First-principles data

We ran r2SCAN on a S$_{O}$ center in α-quartz silica (total magnetization (μB): 1 for q = +1, 0 for q = 0) and found that its offset ΔQ of the potential energy curve minima for charge states +1 and 0 is 1.74 amu^½ Å and its maximum ionic displacement between the +1 and 0 charge states is 0.11 angstrom.
When a Mo$_{Hf}$ center in monoclinic hafnium oxide (total magnetization (μB): 2 for q = -2, 1 for q = -3) is calculated with HSE06 (remark: one charge is never the lowest (negative U)), the offset ΔQ of the potential energy curve minima for charge states -2 and -3 is 4.78 amu^½ Å and the maximum ionic displacement between the -2 and -3 charge states is 0.40 angstrom.